NaYN (space group P4/nmm) by DFT-PBEsol -> calculated density 3.36 g/cm³, DOS at the Fermi level 0.21 per eV per atom
ZrV2H6 (space group I4/mmm) by DFT-r2SCAN -> calculated density 4.94 g/cm³, decomposition energy (negative if stable) 12 meV/atom, E_coh per atom 3.61 eV/atom, DOS at the Fermi level 0.30 per eV per atom
VO(PO4) (space group C2/m) by r2SCAN+rVV10 -> calculated density 3.14 g/cm³, E_coh per atom 5.68 eV/atom
Bi4SnTe7 (space group P-3m1) by rev-vdW-DF2 -> calculated density 7.43 g/cm³
K2InSb2 (space group C2/m) by r2SCAN+rVV10 -> calculated density 3.66 g/cm³, decomposition energy (negative if stable) 62 meV/atom, E_coh per atom 2.49 eV/atom
Lu2MgPo4 (space group P2/m) by r2SCAN+rVV10 -> calculated density 8.73 g/cm³, E_coh per atom 4.00 eV/atom
SnCSb (space group P-3m1) by r2SCAN+rVV10 -> calculated density 5.93 g/cm³, decomposition energy (negative if stable) 65 meV/atom, E_coh per atom 4.60 eV/atom, DOS at the Fermi level 0.28 per eV per atom
HfMo2 (space group P6_3/mmc) by DFT-r2SCAN -> calculated density 11.41 g/cm³, decomposition energy (negative if stable) 24 meV/atom, E_coh per atom 6.02 eV/atom, DOS at the Fermi level 0.52 per eV per atom [experimental value: HfMo2 (phase not stated): density = 11.5 g/cm³ (approximate)]